formula, space group, theory, theoretical band gap [eV], observed
Ba2Ga3Al5, P-4m2, r2SCAN, 0.0, -
TlTiF5, Imma, HSE06, 4.2, -
CaLaAgSn, F-43m, HSE06, 0.0, -
Ac3Ni2ScO9, P-3m1, HSE06, 0.0, -
Al(TeO3)F, P21/c, HSE06, 5.5, -
Cs3Fe2S4, Pnma, HSE06, 2.7, -
Li3CrH7, Cm, HSE06, 4.0, -
Mo2N, R-3m, r2SCAN, 0.0, "Mo2N (phase not stated): band gap 0 eV (a metal, no gap)"
weberite-type Na2Te2O7, -, HSE06, 2.7, -
C2H6N10, P-1, HSE06, 5.7, -
Ag6GeF12, R-3, HSE06, 0.0, -
CdFeCl4, I-4, HSE06, 3.4, -
YUS4, C2/m, HSE06, 2.2, -
NaYbNiWO6, P21, HSE06, 4.2, -
BaPd2InSb, P4/nmm, HSE06, 0.0, -
K2MnCl4F2, C2/m, HSE06, 2.3, -